Relaxed structures from a DFT study of these cases:
- a Si dangling bond (backed by one Ge, one O and one Si) with added SH near the interface of HfO2/SiO2 on Si0.5Ge0.5(001) strained to Si
- a Si dangling bond (backed by one Ge, one O and one Si) near the interface of HfO2/SiO2 on Si0.5Ge0.5(001) strained to Si

They can include metastable forms and reference structures, such as a clean host or a free molecule. Learned potentials proposed many of the starting structures, and made any amorphous part.

A periodic cell (Ge40H4Hf33O130SSi82), relaxed in r2SCAN:
290
Lattice="10.8885 0 0 0 10.8885 0 1.0953 -0.3708 38.3968" pbc="T T T"
O 2.848 2.731 0.001
O 8.314 8.108 0.051
Si 9.461 9.258 0.142
Si 4.034 3.847 0.164
Si 1.97 7.039 0.242
Si 4.037 9.421 0.226
Si 1.595 1.725 0.267
Si 7.213 6.953 0.346
Si 7.484 1.793 0.427
Si 9.118 3.601 0.434
Si 0.204 8.093 1.438
Si 2.832 0.076 1.491
Si 5.646 2.735 1.542
Ge 5.602 8.209 1.53
Si 8.476 0.029 1.569
Si 3.026 5.473 1.576
Ge 0.073 2.779 1.673
Si 8.308 5.394 1.678
Si 4.254 1.363 2.906
Si 9.763 6.773 2.934
Ge 1.543 9.499 2.884
Ge 7.017 9.585 2.941
Ge 1.553 4.177 2.974
Ge 4.32 6.823 3.028
Ge 9.752 1.301 3.107
Ge 6.931 4.073 3.064
Si 5.585 0.007 4.34
Si 2.916 2.727 4.301
Si 8.386 8.152 4.291
Si 8.36 2.717 4.417
Si 0.172 5.471 4.402
Si 2.925 8.206 4.354
Ge 0.258 10.822 4.45
Ge 5.636 5.468 4.495
Ge 6.981 1.338 5.756
Ge 1.617 1.392 5.801
Ge 4.191 4.071 5.795
Si 9.726 4.079 5.787
Ge 1.575 6.823 5.751
Ge 7.071 6.859 5.822
Si 4.276 9.535 5.772
Ge 9.677 9.483 5.787
Si 2.957 0.003 7.188
Si 8.355 0.005 7.168
Ge 5.619 2.718 7.177
Si 11.063 2.715 7.183
Si 8.402 5.434 7.191
Si 2.904 5.483 7.191
Ge 11.078 8.139 7.201
Si 5.621 8.182 7.187
Si 9.702 1.345 8.561
Ge 4.272 1.368 8.628
Ge 1.56 4.095 8.569
Ge 7.005 4.094 8.588
Si 4.279 6.8 8.575
Ge 9.706 6.789 8.642
Ge 1.575 9.532 8.586
Ge 7.026 9.527 8.584
Si 11.011 -0.048 9.942
Ge 5.679 0.013 10.032
Si 8.347 2.683 9.96
Si 2.955 2.797 9.991
Si 5.608 5.439 9.977
Si 2.954 8.159 9.969
Si 8.37 8.185 10.027
Ge 11.089 5.424 10.054
Ge 1.562 1.327 11.204
Si 4.317 4.115 11.438
Ge 9.628 4.052 11.398
Ge 1.604 6.837 11.422
Ge 6.985 6.791 11.374
Ge 4.308 9.501 11.406
Si 9.701 9.525 11.441
Ge 7.043 1.378 11.491
Si 2.929 0.067 12.646
Ge 11.041 2.58 12.653
Si 2.998 5.506 12.817
Si 8.305 5.451 12.811
Si 11.071 8.169 12.804
Si 8.346 -0.064 12.903
Si 5.637 2.743 12.87
Ge 5.684 8.153 12.893
Ge 1.568 4 13.925
Ge 1.619 9.593 14.05
Si 4.257 1.309 14.141
Ge 9.739 1.283 14.249
Si 9.693 6.806 14.16
Ge 6.972 4.118 14.32
Ge 4.216 6.901 14.38
Ge 7.045 9.506 14.457
Si 10.929 5.169 15.241
Si 2.644 2.487 15.363
Si 0.531 0.183 15.507
Si 8.72 2.983 15.5
Si 3.288 8.829 15.549
Si 5.086 10.453 15.504
Si 5.839 5.773 15.652
Si 8.263 7.821 15.767
O 1.566 1.381 15.901
O 9.865 4.1 15.946
O 7.061 6.769 16.084
S 1.629 6.035 16.361
O 3.092 3.247 16.727
O 8.185 2.226 16.842
H 5.345 0.063 16.886
O 11.184 10.302 16.942
O 5.124 5.42 17.069
O 2.552 8.835 17.054
H 1.011 6.886 17.183
O 8.947 8.06 17.254
Si 1.289 9.434 17.902
O 6.463 3.546 18.238
Si 7.856 2.73 18.345
Si 2.6 3.346 18.27
O 10.078 5.91 18.326
O 1.056 3.878 18.438
Si 5.305 4.649 18.466
Si 9.803 7.499 18.523
O 11.247 8.252 18.529
O 9.214 3.491 18.84
O 2.725 1.87 18.904
O 3.812 4.209 18.953
Si 10.519 4.476 18.986
O 1.91 10.274 19.128
O 7.46 1.504 19.295
O 5.937 5.574 19.637
Si 2.084 0.795 19.906
O 9.027 7.753 19.95
O 0.601 1.364 20.271
O 6.696 10.081 20.32
Si 7.558 0.559 20.589
O 10.74 4.748 20.555
O 9.16 0.291 20.759
Si 6.396 5.199 21.147
O 2.961 0.609 21.242
Si 10.405 1.07 21.406
O 7.844 4.549 21.418
Si 9.218 8.008 21.55
Hf 6.016 8.818 21.651
O 5.298 4.165 21.783
O 6.398 6.678 21.841
O 10.391 8.97 21.902
O 7.106 1.219 21.985
O 3.272 5.774 22
Hf 9.734 4.486 22.167
O 4.162 8.251 22.216
O 10.034 2.441 22.262
O 9.341 6.599 22.404
O 7.88 8.587 22.381
O 2.862 3.162 22.523
Si 3.903 4.382 22.537
O 1.565 7.711 22.485
O 11.043 0.297 22.682
Si 3.029 7.202 22.704
O 5.411 10.295 22.913
Hf 3.166 1.054 23.154
O 11.31 4.837 23.482
Hf 0.705 9.25 23.456
O 2.595 9.969 23.631
Hf 7.602 6.654 23.662
Hf 6.596 0.867 23.875
O 4.927 1.983 23.927
O 1.596 1.828 24.079
O 6.487 5.029 24.15
O 3.855 4.624 24.192
Hf 10.445 1.553 24.309
O 8.419 1.997 24.349
O 8.877 4.883 24.282
O 3.364 7.227 24.379
O 5.9 7.636 24.368
Hf 1.859 3.845 24.512
Hf 4.455 9.209 24.458
O 11.478 7.843 24.992
Hf 10.447 6.048 25.07
O 8.748 7.468 25.119
O 10.648 10.609 25.071
O 6.236 10.163 25.227
Hf 7.519 3.625 25.345
Hf 5.06 5.944 25.317
O 3.732 0.358 25.387
O 11.012 3.097 25.597
O 1.398 5.497 25.804
O 6.598 1.685 25.889
Hf 4.564 2.217 26.067
O 2.734 3.024 26.234
O 5.607 4.03 26.26
Hf 2.174 7.333 26.341
O 3.735 8.79 26.362
O 6.719 6.284 26.654
O 3.779 6.041 26.839
O 9.805 6.007 26.943
O 8.617 9.78 26.857
Hf 6.831 -0.235 27.094
Hf 8.315 7.598 27.116
Hf 10.536 10.427 27.123
O 1.47 0.786 27.176
O 8.015 3.769 27.236
O 1.298 9.13 27.2
Hf 3.035 10.486 27.236
O 9.94 1.462 27.359
Hf 0.956 2.726 27.491
O 4.71 0.892 27.686
O 6.511 8.821 27.887
Hf 6.527 4.924 28.222
O 1.964 6.916 28.403
O 9.99 7.957 28.353
O 7.287 1.14 28.526
O 10.407 3.923 28.533
O 2.259 3.802 28.649
Hf 8.895 2.504 28.707
O 4.925 3.665 28.772
Hf 3.394 5.484 28.821
O 8.039 6.182 28.879
Hf 9.97 5.863 29.083
O 5.243 6.39 29.177
O 2.786 9.733 29.196
O 10.638 10.344 29.206
Hf 0.85 8.52 29.31
Hf 5.62 1.887 29.537
O 0.946 1.876 29.673
O 7.317 3.478 29.733
Hf 5.786 8.33 29.718
O 5.432 10.487 29.989
O 3.75 1.512 30.224
O 11.087 6.943 30.444
Hf 2.379 2.976 30.527
O 9.299 1.89 30.601
O 2.932 5.118 30.709
O 7.402 8.202 30.697
Hf 3.629 10.367 30.847
Hf 10.92 0.499 30.914
O 9.554 4.675 31.063
O 4.42 8.471 31.212
O 0.934 9.367 31.218
O 5.868 2.515 31.567
Hf 7.948 3.25 31.724
O 1.967 0.862 31.927
O 1.074 3.696 31.972
Si 10.594 4.508 32.279
Si 7.728 8.407 32.265
O 3.517 3.383 32.4
O 7.093 4.934 32.402
O 9.189 7.847 32.534
Hf 11.181 7.873 32.473
O 9.898 0.098 32.602
O 2.41 7.217 32.587
O 7.478 9.956 32.63
Si 4.849 2.606 32.843
Hf 2.53 5.189 32.784
O 11.251 5.817 32.949
O 7.82 1.708 32.951
O 3.232 9.841 33.021
O 6.517 7.595 33.083
Si 8.423 0.249 33.242
O 4.281 1.12 33.209
Si 2.768 0.479 33.314
O 4.742 5.947 33.265
Hf 4.073 7.954 33.284
O 9.777 3.58 33.373
Si 6.391 5.942 33.417
O 5.456 3.324 34.176
O 11.212 8.722 34.265
O 1.941 0.776 34.63
O 2.457 5.195 34.744
O 7.201 5.841 34.831
O 8.276 0.063 34.865
Si 9.998 3.43 35.037
O 3.435 7.612 35.141
O 11.522 2.876 35.383
O 3.5 2.541 35.65
O 8.798 2.509 35.571
O 9.663 4.913 35.568
O 9.276 7.465 35.572
Si 5.127 2.797 35.703
Si 10.774 8.135 35.696
O 6.207 1.564 35.831
Si 1.971 1.952 35.758
Si 8.51 6.052 35.785
Si 2.46 6.447 35.765
Si 7.82 1.24 35.873
O 11.841 6.974 36.053
O 10.835 9.21 36.944
O 5.463 3.79 36.955
O 1.884 1.246 37.214
O 2.885 5.872 37.227
O 7.908 5.949 37.289
O 8.154 0.774 37.373
H 5.739 9.598 37.38
H 10.688 3.646 37.497
O 4.012 7.931 38.205

A periodic cell (Ge40H4Hf33O130SSi82), relaxed in r2SCAN:
290
Lattice="10.8885 0 0 0 10.8885 0 1.0953 -0.3708 38.3968" pbc="T T T"
O 2.848 2.733 0.007
O 8.313 8.11 0.057
Si 9.46 9.26 0.147
Si 4.033 3.849 0.168
Si 1.968 7.04 0.245
Si 4.036 9.423 0.231
Si 1.594 1.727 0.27
Si 7.482 1.796 0.43
Si 9.116 3.603 0.439
Si 7.212 6.955 0.35
Si 0.202 8.094 1.442
Si 2.83 0.077 1.495
Si 5.645 2.736 1.546
Ge 5.601 8.21 1.535
Si 8.473 0.03 1.573
Si 3.023 5.475 1.581
Ge 0.071 2.78 1.677
Si 8.306 5.396 1.682
Si 4.252 1.365 2.911
Si 9.761 6.774 2.938
Ge 1.541 9.5 2.888
Ge 7.015 9.585 2.945
Ge 1.551 4.178 2.978
Ge 4.317 6.824 3.032
Ge 9.75 1.302 3.111
Ge 6.929 4.073 3.069
Si 5.582 0.007 4.343
Si 2.914 2.727 4.305
Si 8.384 8.153 4.295
Si 8.357 2.717 4.421
Si 0.169 5.471 4.406
Si 2.923 8.207 4.358
Ge 5.633 5.468 4.5
Ge 0.256 10.822 4.454
Ge 6.978 1.337 5.76
Ge 1.615 1.392 5.806
Ge 4.188 4.071 5.8
Si 9.723 4.079 5.791
Ge 1.572 6.822 5.755
Ge 7.068 6.859 5.827
Si 4.274 9.535 5.776
Ge 9.674 9.482 5.791
Si 2.955 0.003 7.192
Si 8.352 0.004 7.172
Ge 5.616 2.717 7.181
Si 11.06 2.715 7.187
Si 8.398 5.433 7.196
Si 2.9 5.483 7.196
Ge 11.075 8.136 7.205
Si 5.618 8.182 7.191
Si 9.699 1.343 8.563
Ge 4.271 1.367 8.633
Ge 1.557 4.093 8.575
Ge 7.001 4.093 8.592
Si 4.275 6.8 8.579
Ge 9.703 6.787 8.648
Ge 1.574 9.53 8.588
Ge 7.024 9.526 8.589
Si 11.008 -0.051 9.942
Ge 5.678 0.012 10.039
Si 8.343 2.68 9.963
Si 2.951 2.795 9.997
Si 5.602 5.438 9.979
Si 2.952 8.159 9.975
Si 8.367 8.183 10.033
Ge 11.087 5.422 10.061
Ge 1.561 1.32 11.206
Ge 9.624 4.046 11.4
Si 4.312 4.114 11.444
Ge 1.6 6.839 11.427
Ge 6.977 6.787 11.377
Ge 4.305 9.502 11.414
Si 9.701 9.524 11.444
Ge 7.041 1.377 11.499
Si 2.925 0.065 12.656
Ge 11.035 2.568 12.652
Si 8.296 5.445 12.81
Si 2.995 5.51 12.823
Si 11.068 8.17 12.812
Si 8.348 -0.067 12.907
Si 5.633 2.744 12.876
Ge 5.684 8.156 12.898
Ge 1.565 3.991 13.916
Ge 1.621 9.589 14.064
Si 4.258 1.309 14.15
Si 9.685 6.796 14.151
Ge 9.744 1.272 14.258
Ge 6.971 4.114 14.329
Ge 4.217 6.904 14.385
Ge 7.053 9.501 14.463
Si 10.926 5.155 15.22
Si 2.637 2.489 15.363
Si 0.538 0.178 15.526
Si 8.722 2.973 15.503
Si 5.096 10.453 15.508
Si 3.293 8.837 15.567
Si 5.842 5.775 15.657
Si 8.272 7.812 15.775
O 1.568 1.385 15.917
O 9.866 4.093 15.941
O 7.062 6.767 16.102
H 2.448 5.423 16.312
S 1.409 6.267 16.421
O 3.059 3.3 16.716
O 8.196 2.216 16.849
H 5.359 0.063 16.889
O 11.199 10.293 16.956
O 5.101 5.427 17.068
O 2.597 8.884 17.083
O 8.971 8.06 17.248
Si 1.301 9.422 17.925
O 6.493 3.579 18.214
Si 7.871 2.738 18.348
Si 2.601 3.344 18.278
O 1.072 3.91 18.429
O 10.043 5.906 18.35
Si 5.315 4.655 18.465
Si 9.824 7.503 18.526
O 11.254 8.261 18.562
O 9.239 3.476 18.845
O 2.722 1.859 18.88
O 3.828 4.192 18.953
Si 10.526 4.486 18.992
O 1.905 10.272 19.155
O 7.441 1.531 19.308
O 5.935 5.582 19.639
Si 2.089 0.799 19.909
O 9.029 7.768 19.949
O 0.616 1.391 20.279
O 6.704 10.096 20.322
Si 7.563 0.575 20.592
O 10.758 4.743 20.561
O 9.17 0.316 20.745
Si 6.4 5.21 21.149
O 2.978 0.634 21.241
Si 10.412 1.089 21.405
O 7.849 4.559 21.412
Si 9.22 8.02 21.546
Hf 6.021 8.832 21.651
O 5.302 4.176 21.787
O 6.4 6.689 21.841
O 10.388 8.984 21.911
O 7.12 1.226 21.995
O 3.278 5.788 22.001
Hf 9.739 4.5 22.168
O 4.167 8.264 22.219
O 10.035 2.455 22.268
O 9.343 6.61 22.402
O 7.881 8.597 22.382
O 2.866 3.177 22.527
Si 3.908 4.396 22.541
O 1.568 7.725 22.485
O 11.048 0.311 22.68
Si 3.033 7.216 22.705
O 5.416 10.308 22.916
Hf 3.172 1.069 23.156
O 11.314 4.851 23.485
Hf 0.708 9.263 23.456
O 2.6 9.984 23.63
Hf 7.606 6.669 23.663
Hf 6.601 0.877 23.881
O 4.932 1.996 23.931
O 1.6 1.841 24.08
O 3.859 4.638 24.196
O 6.492 5.042 24.151
Hf 10.448 1.566 24.308
O 8.88 4.896 24.283
O 8.423 2.009 24.356
O 3.367 7.24 24.381
O 5.903 7.648 24.37
Hf 1.863 3.858 24.514
Hf 4.458 9.221 24.458
O 11.482 7.855 24.993
Hf 10.451 6.06 25.072
O 8.751 7.479 25.121
O 10.651 10.621 25.071
O 6.239 10.174 25.231
Hf 7.523 3.638 25.347
Hf 5.065 5.957 25.319
O 3.736 0.371 25.39
O 11.015 3.108 25.599
O 1.401 5.509 25.807
O 6.601 1.696 25.895
Hf 4.568 2.229 26.072
O 2.738 3.036 26.236
O 5.611 4.043 26.262
Hf 2.178 7.345 26.342
O 3.738 8.802 26.363
O 6.723 6.295 26.657
O 3.783 6.053 26.841
O 9.808 6.017 26.945
O 8.621 9.791 26.86
Hf 6.835 -0.225 27.098
Hf 8.318 7.609 27.119
Hf 10.54 10.439 27.124
O 1.474 0.797 27.177
O 8.018 3.779 27.24
O 1.3 9.141 27.203
Hf 3.038 10.498 27.239
O 9.943 1.473 27.362
Hf 0.959 2.737 27.492
O 4.713 0.902 27.69
O 6.515 8.83 27.891
Hf 6.53 4.934 28.224
O 1.967 6.927 28.405
O 9.992 7.966 28.357
O 7.29 1.149 28.53
O 10.41 3.933 28.536
Hf 8.897 2.514 28.709
O 2.262 3.812 28.651
O 4.928 3.674 28.772
Hf 3.395 5.494 28.822
O 8.041 6.192 28.882
Hf 9.973 5.873 29.086
O 5.245 6.399 29.18
O 2.788 9.743 29.199
O 10.641 10.354 29.207
Hf 0.852 8.53 29.312
Hf 5.622 1.897 29.539
O 0.948 1.885 29.675
O 7.319 3.487 29.736
Hf 5.788 8.338 29.721
O 5.435 10.496 29.991
O 3.753 1.522 30.228
O 11.089 6.952 30.447
Hf 2.382 2.985 30.529
O 9.302 1.9 30.604
O 2.935 5.128 30.71
O 7.403 8.21 30.7
Hf 3.632 10.377 30.85
Hf 10.922 0.508 30.916
O 9.555 4.684 31.067
O 4.422 8.48 31.215
O 0.935 9.376 31.22
O 5.87 2.524 31.57
Hf 7.95 3.259 31.726
O 1.968 0.871 31.929
O 1.076 3.705 31.974
Si 10.596 4.517 32.283
Si 7.73 8.415 32.269
O 3.519 3.392 32.403
O 7.095 4.943 32.406
O 9.19 7.855 32.538
Hf 11.182 7.882 32.475
O 9.9 0.106 32.603
O 2.411 7.226 32.589
O 7.479 9.964 32.632
Si 4.85 2.615 32.846
Hf 2.531 5.198 32.785
O 7.822 1.717 32.954
O 11.252 5.826 32.953
O 3.234 9.85 33.024
O 6.518 7.604 33.088
Si 8.425 0.257 33.244
O 4.282 1.129 33.212
Si 2.769 0.487 33.316
O 4.743 5.955 33.268
Hf 4.074 7.963 33.287
O 9.78 3.588 33.377
Si 6.393 5.95 33.42
O 5.456 3.332 34.181
O 11.213 8.729 34.269
O 1.942 0.783 34.633
O 2.458 5.202 34.746
O 7.201 5.848 34.835
O 8.278 0.07 34.867
Si 9.999 3.436 35.041
O 3.436 7.619 35.145
O 11.523 2.882 35.388
O 8.8 2.516 35.575
O 9.664 4.92 35.572
O 9.276 7.471 35.577
O 3.501 2.547 35.654
Si 5.128 2.803 35.706
Si 10.775 8.141 35.699
O 6.208 1.57 35.834
Si 1.972 1.958 35.761
Si 8.51 6.058 35.788
Si 2.461 6.453 35.767
Si 7.821 1.246 35.876
O 11.842 6.979 36.056
O 10.835 9.214 36.95
O 5.463 3.794 36.961
O 1.884 1.25 37.217
O 2.885 5.876 37.229
O 7.907 5.953 37.293
O 8.153 0.779 37.376
H 5.738 9.6 37.386
H 10.686 3.649 37.502
O 4.01 7.933 38.211

A periodic cell (Ge40H4Hf33O130SSi82), relaxed in HSE06:
290
Lattice="10.8885 0 0 0 10.8885 0 1.0953 -0.3708 38.3968" pbc="T T T"
O 2.853 2.715 0.022
O 8.318 8.098 0.073
Si 4.033 3.831 0.174
Si 1.97 7.035 0.244
Si 9.463 9.245 0.151
Si 4.034 9.417 0.234
Si 1.601 1.708 0.276
Si 7.478 1.783 0.441
Si 7.214 6.947 0.353
Si 9.107 3.587 0.452
Si 0.204 8.081 1.444
Si 2.834 0.067 1.503
Ge 5.599 8.201 1.534
Si 8.473 0.015 1.572
Si 5.642 2.723 1.554
Si 3.022 5.463 1.574
Ge 0.07 2.766 1.675
Si 8.304 5.386 1.686
Si 4.253 1.353 2.916
Si 9.762 6.761 2.936
Ge 1.541 9.488 2.888
Ge 7.014 9.574 2.944
Ge 1.549 4.168 2.973
Ge 4.316 6.811 3.029
Ge 9.75 1.288 3.109
Ge 6.927 4.063 3.07
Si 5.581 -0.005 4.342
Si 2.912 2.717 4.3
Si 8.384 8.14 4.29
Si 8.359 2.707 4.416
Si 0.167 5.458 4.402
Si 2.924 8.196 4.355
Ge 5.631 5.458 4.5
Ge 0.257 10.809 4.453
Ge 1.571 6.811 5.748
Ge 6.979 1.327 5.754
Ge 1.615 1.383 5.802
Ge 4.184 4.061 5.797
Si 9.723 4.069 5.786
Ge 7.069 6.849 5.824
Si 4.274 9.525 5.772
Ge 9.672 9.471 5.787
Si 2.957 -0.007 7.186
Si 8.353 -0.004 7.166
Ge 5.615 2.706 7.173
Si 11.058 2.705 7.181
Si 8.4 5.422 7.19
Si 2.899 5.475 7.19
Ge 11.074 8.124 7.198
Si 5.617 8.173 7.185
Si 9.698 1.335 8.555
Ge 4.27 1.358 8.628
Ge 1.555 4.085 8.567
Ge 7 4.083 8.585
Si 4.274 6.792 8.57
Ge 9.703 6.776 8.643
Ge 1.573 9.52 8.58
Ge 7.023 9.518 8.581
Si 11.006 -0.061 9.93
Ge 5.679 0.003 10.032
Si 8.344 2.67 9.954
Si 2.952 2.789 9.988
Si 5.598 5.428 9.967
Si 2.954 8.151 9.965
Si 8.366 8.176 10.023
Ge 11.088 5.412 10.055
Ge 1.561 1.309 11.191
Ge 9.624 4.037 11.392
Si 4.311 4.107 11.433
Ge 1.602 6.833 11.418
Ge 6.972 6.781 11.361
Ge 4.306 9.492 11.407
Si 9.7 9.519 11.431
Ge 7.042 1.37 11.492
Si 2.927 0.06 12.643
Ge 11.033 2.553 12.639
Si 8.293 5.442 12.79
Si 2.999 5.503 12.812
Si 11.064 8.166 12.794
Si 8.349 -0.077 12.897
Si 5.629 2.737 12.863
Ge 5.685 8.145 12.891
Ge 1.566 3.982 13.895
Ge 1.621 9.582 14.046
Si 4.255 1.302 14.138
Si 9.677 6.796 14.128
Ge 9.743 1.263 14.25
Ge 6.97 4.112 14.306
Ge 4.217 6.894 14.381
Ge 7.053 9.491 14.451
Si 10.917 5.152 15.184
Si 2.636 2.483 15.351
Si 0.544 0.171 15.512
Si 8.719 2.975 15.482
Si 3.292 8.827 15.547
Si 5.093 10.443 15.487
Si 5.853 5.768 15.648
Si 8.275 7.806 15.765
O 1.569 1.379 15.894
O 9.858 4.097 15.906
O 7.068 6.763 16.087
H 2.416 5.409 16.312
S 1.395 6.276 16.369
O 3.048 3.294 16.705
O 8.187 2.228 16.829
H 5.355 0.049 16.868
O 11.213 10.289 16.941
O 5.127 5.403 17.059
O 2.603 8.871 17.063
O 8.979 8.051 17.234
Si 1.315 9.418 17.906
O 6.49 3.553 18.235
Si 7.879 2.731 18.334
Si 2.598 3.345 18.266
O 1.078 3.927 18.418
O 10.057 5.912 18.353
Si 5.322 4.64 18.46
Si 9.836 7.507 18.515
O 11.263 8.266 18.546
O 9.242 3.482 18.816
O 2.707 1.867 18.876
O 3.83 4.186 18.934
Si 10.528 4.487 18.982
O 1.929 10.27 19.129
O 7.48 1.51 19.286
O 5.934 5.568 19.634
Si 2.086 0.793 19.894
O 9.048 7.778 19.939
O 0.605 1.355 20.265
O 6.701 10.092 20.306
Si 7.565 0.564 20.58
O 10.745 4.72 20.553
O 9.164 0.296 20.76
Si 6.393 5.203 21.146
O 2.971 0.638 21.226
Si 10.411 1.071 21.401
O 7.836 4.554 21.42
Si 9.221 8.009 21.538
Hf 6.019 8.821 21.629
O 5.292 4.179 21.785
O 6.39 6.681 21.833
O 10.379 8.966 21.938
O 7.108 1.22 21.973
O 3.272 5.79 22.007
Hf 9.731 4.489 22.162
O 4.173 8.26 22.218
O 10.039 2.44 22.257
O 9.334 6.596 22.384
O 7.875 8.576 22.36
O 2.864 3.183 22.531
Si 3.903 4.4 22.544
O 1.578 7.733 22.484
O 11.051 0.303 22.676
Si 3.038 7.219 22.706
O 5.439 10.284 22.91
Hf 3.158 1.068 23.141
O 11.297 4.837 23.485
Hf 0.715 9.261 23.46
O 2.611 9.985 23.62
Hf 7.601 6.661 23.652
Hf 6.601 0.874 23.863
O 4.92 1.972 23.916
O 1.594 1.846 24.065
O 3.858 4.638 24.194
O 6.491 5.039 24.157
Hf 10.45 1.568 24.297
O 8.421 2.01 24.345
O 8.874 4.893 24.276
O 3.371 7.242 24.378
O 5.904 7.637 24.375
Hf 1.86 3.858 24.514
Hf 4.465 9.219 24.454
O 11.482 7.853 24.992
Hf 10.445 6.058 25.065
O 8.749 7.463 25.113
O 10.656 10.63 25.069
O 6.239 10.18 25.227
Hf 7.518 3.636 25.348
Hf 5.067 5.949 25.325
O 3.731 0.365 25.394
O 11.02 3.097 25.597
O 1.397 5.512 25.793
O 6.595 1.7 25.87
Hf 4.563 2.217 26.051
O 2.735 3.029 26.226
O 5.608 4.036 26.264
Hf 2.179 7.342 26.34
O 3.732 8.803 26.355
O 6.722 6.289 26.662
O 3.777 6.054 26.84
O 9.805 6.016 26.939
O 8.629 9.786 26.855
Hf 6.845 -0.227 27.089
Hf 8.323 7.6 27.114
Hf 10.548 10.444 27.121
O 1.477 0.792 27.184
O 8.009 3.773 27.243
O 1.303 9.14 27.204
Hf 3.04 10.493 27.242
O 9.951 1.474 27.371
Hf 0.959 2.73 27.492
O 4.716 0.91 27.68
O 6.528 8.837 27.892
Hf 6.533 4.934 28.229
O 1.967 6.922 28.399
O 9.997 7.952 28.353
O 7.286 1.154 28.517
O 10.409 3.931 28.533
O 2.265 3.804 28.649
Hf 8.896 2.514 28.71
O 4.933 3.687 28.791
Hf 3.398 5.489 28.82
O 8.046 6.191 28.878
Hf 9.977 5.874 29.078
O 5.241 6.408 29.176
O 2.793 9.736 29.202
O 10.646 10.345 29.2
Hf 0.854 8.526 29.308
Hf 5.623 1.896 29.535
O 0.949 1.883 29.685
O 7.322 3.48 29.741
Hf 5.796 8.344 29.72
O 5.433 10.495 29.977
O 3.758 1.52 30.227
O 11.089 6.949 30.441
Hf 2.386 2.984 30.528
O 9.295 1.885 30.597
O 2.927 5.118 30.704
O 7.405 8.221 30.705
Hf 3.638 10.378 30.85
Hf 10.92 0.499 30.911
O 9.567 4.659 31.086
O 4.439 8.491 31.221
O 0.925 9.368 31.215
O 5.88 2.507 31.575
Hf 7.956 3.249 31.729
O 1.974 0.854 31.927
O 1.093 3.697 31.985
Si 10.612 4.501 32.295
Si 7.742 8.415 32.269
O 3.537 3.396 32.389
O 7.104 4.93 32.419
O 9.2 7.854 32.529
Hf 11.188 7.872 32.473
O 9.907 0.105 32.602
O 2.427 7.223 32.588
O 7.494 9.96 32.644
Si 4.855 2.607 32.843
Hf 2.544 5.196 32.782
O 11.27 5.817 32.942
O 7.841 1.712 32.959
O 3.244 9.848 33.022
O 6.538 7.598 33.087
Si 8.439 0.254 33.25
O 4.277 1.127 33.205
Si 2.771 0.479 33.315
O 4.763 5.961 33.272
Hf 4.088 7.961 33.287
O 9.811 3.579 33.4
Si 6.41 5.949 33.425
O 5.45 3.315 34.184
O 11.211 8.712 34.27
O 1.945 0.779 34.629
O 2.473 5.21 34.741
O 7.217 5.849 34.838
O 8.293 0.066 34.871
Si 10.018 3.424 35.06
O 3.453 7.621 35.143
O 11.538 2.87 35.416
O 8.822 2.499 35.585
O 9.667 4.903 35.59
O 9.294 7.452 35.586
O 3.511 2.522 35.664
Si 5.134 2.783 35.709
Si 10.787 8.13 35.703
O 6.224 1.561 35.828
Si 1.983 1.937 35.771
Si 8.521 6.047 35.797
Si 2.48 6.457 35.763
Si 7.834 1.238 35.88
O 11.864 6.981 36.056
O 5.466 3.766 36.968
O 10.839 9.196 36.957
O 1.903 1.22 37.219
O 2.899 5.881 37.225
O 7.911 5.949 37.297
O 8.152 0.778 37.383
H 5.731 9.594 37.387
H 10.665 3.63 37.512
O 4.002 7.935 38.225
